Calculated properties

Formula	System	Method	Ground-state partial charge on gallium from Bader analysis [e]	Defect-induced change in the Bader charge on gallium [e]
monoclinic Ga2O3	(S_{O}–N_{O}) defect complex, charge +1, on the O site with 3 Ga at 1.84 to 1.94 Å, atom: Ga with 5 O at 1.88 to 2.19 Å and 1 S at 2.31 Å, 2.3 Å from the defect	DFT-r2SCAN	1.90	-0.10